First-principles data

Calculations on ideal beta-cristobalite SiO2 with HSE06 yield a theoretical energy band gap of 7.17 eV. Experiment gives SiO2 (quartz, P3121) a band gap of 9.0 eV (approximate). Calculations on ScIrSbTe5 [P4/nmm] with r²SCAN+rVV10 yield a formation energy from the elements of -0.32 eV atom⁻¹. Calculations on the (201) face of L10 MnGa with r²SCAN yield a surface energy σ of 1.39 J/m^2. Calculations on La2GeTe4 [Cc] with r²SCAN+rVV10 yield an average volume per atom of 32.2 Å³ per atom.